Computed values

At the rev-vdW-DF2 level, the band of the symmetric Mo-O stretch of O bonded to Mo and W (one mode per cell) at the reacting site after the step MoO2Cl2 → MoO2Cl* + Cl* on adsorbate-free monoclinic WO3(001) (1.1 nm² cell) (remark: not checked against measurements; the product may have lower forms) shows a surface-normal component of the infrared intensity per cell of 150 km/mol.

According to ωB97X-D3(BJ), the transition state of the gas-phase silylation Rh(hfac)(CO)2 + SiHCl3 → Rh(SiCl3)(CO)2 + Hhfac (singlet path, step 2 of 2; Hhfac: hexafluoroacetylacetone (enol), hfac: hexafluoroacetylacetonate) has a H–O distance (bond formed in the reaction) of 1.80 Å and a H–O Mayer BO (bond made in the reaction) of 0.05.

According to r²SCAN+rVV10, the band of the antisymmetric Ge-H stretch of GeH3 bonded to Ir (one mode per cell) at the reacting site after the step GeH4 → GeH3* + H* on pristine Ir(111) (1.0 nm² cell) (remark: the product may have lower forms) has an average bond length for the stretching mode of 1.535 Å and a Cartesian force constant of the bonded pair projected onto the bond axis of 15.0 eV/Å².

At the HSE06 ΔSCF on r²SCAN+rVV10 geometries level, a C atom (bonded to O and Mo, and to O of the surface) of intact adsorbed Mo(CO)6 on unfunctionalized (0001) face of hexagonal La2O3 (coverage 0.83 per nm²) (remark: its lab check passed, but had no case like this; a bond of the surface opens; a little less sure, as it converged slowly) shows a C 1s binding energy (referenced to the vacuum level of the adsorbate-free surface, calibrated to one measured line) of 291.58 eV.

According to LAK + Landauer transport, the (41-54) twin boundary in WC-type TaN (remark: the same calculation in r2SCAN missed its lab check on pure metals' clean boundaries; a lower structure may exist; sensitive to the cell, as the crystal has few channels) has a RA product of 73.7 fΩ m², a R̄ of 65.3 % and an area-normalised Landauer conductance, G/A of 0.008863 ×10¹⁵ S/m².

According to HSE06 on r²SCAN geometries, an O atom (bonded to 1 In, 1 Ga and 1 Zn; 2.98 Å from the defect) at an O vacancy holding one H (charge +1; as H on metal; the missing O was bonded to 1 Ga and 3 Zn; nearest metals Ga at 1.7 Å, Zn at 2.0 Å, Zn at 2.1 Å, Zn at 2.6 Å and Zn at 3.4 Å) in a-InGaZnO (In:Ga:Zn = 1:3:6) (remark: such values missed their lab check; a learned potential made the glass) has a nuclear quadrupole coupling constant C_Q of ¹⁷O of 5.07 MHz.

According to LAK on r²SCAN geometries, an H atom (of a hydroxyl; nearest O at 0.998 and 1.68 Å; its O has In at 2.18 Å (which has 5 O), In at 2.20 Å (6 O), Zn at 2.38 Å (5 O)) at interstitial H (charge +1; as a hydroxyl; nearest metals Zn at 2.4 Å, Ga at 2.4 Å, In at 2.4 Å, In at 2.5 Å and Zn at 2.6 Å) in a-InGaZnO (In:Ga:Zn = 5:1:3) (remark: such values missed their lab check, which had only other elements; a learned potential made the glass) has a ²H NMR quadrupolar coupling parameter C_Q of 0.189 MHz and an EFG tensor asymmetry of 0.07.

At the optB88-vdW on rev-vdW-DF2 geometries level, an ordered monolayer of the thiol C18H38S (R-SH → RS* + H*, R = octadecyl, H* on a surface anion) on bare monoclinic ZrO2(001) substrate (2.48 molecules per nm², 2 per cell) (remark: this kind of calculation missed its lab check; such changes were mostly too negative; the surface may rebuild to a lower form; includes a rearrangement of the surface) shows a coating-induced vacuum level shift without band bending of -0.58 eV.

According to DFT (r2SCAN), cleavage through a sheet of interstitial H in the (110) plane of GaAs (F-43m) (4.4 H per nm² or 1 per primitive cell of the plane, neutral cell, cut between atomic planes 2.00 Å apart, with Ga and As outermost on both sides) (remark: the guests' form in the crystal is probably only metastable) has a maximum atomic moment m_max at a rigid cleavage opening of 0.45 Å of 0.14 μB, a maximum atomic moment m_max at a rigid cleavage opening of 0.65 Å of 0.10 μB, a maximum atomic moment m_max at a rigid cleavage opening of 0.9 Å of 0.08 μB, a maximum atomic moment m_max at a rigid cleavage opening of 1.4 Å of 0.17 μB, a maximum atomic moment m_max at a rigid cleavage opening of 2.2 Å of 0.18 μB and a largest local moment μ_max in the unrelaxed, widely separated halves of 0.18 μB.

At the HSE06 + one-dimensional multiphonon theory level, the H(i)–B(C) pair in cubic C (Fd-3m, no. 227) (net spin 1 μB at charge -1 and 0 μB at charge -2) (remark: the pair isn't bound at some charges; such values missed their lab check badly, and real capture can be far faster) shows a direct non-radiative multiphonon capture cross-section for electrons at 300 K, defect initially in charge state -1 of 2.7e-19 cm², a direct non-radiative multiphonon capture cross-section for electrons at 150 K, defect initially in charge state -1 of 2.9e-20 cm², a direct non-radiative multiphonon capture cross-section for electrons at 450 K, defect initially in charge state -1 of 7.3e-19 cm², a direct multiphonon electron capture coefficient at 300 K for the defect in charge state -1 of 4.5e-12 cm³/s and a local Arrhenius activation energy of the electron-capture cross-section σn at about 300 K, trap charge -1 before capture of 0.07 eV.

At the optB88-vdW on rev-vdW-DF2 geometries level, an ordered monolayer of the amine C6H7N (R-NH2 → RNH2*, R = phenyl) on unmodified GaN (10-10) surface (3.04 molecules per nm², 1 per cell) (remark: not checked against measurements; protons moved, so the layer isn't quite the equation's product) shows an energy of reaction per attached molecule starting from the unfunctionalised substrate and the gas (negative if downhill) of -2.82 eV.

According to DFT-PBEsol, an isolated Mn adatom on F-passivated Si(111) with one F per top-layer Si atom (remark: the same calculation in r2SCAN+rVV10 missed its lab check on barriers; functionals disagree on its spin; an idealized termination) has an Ea for hopping along the fast-diffusion direction of 0.183 eV.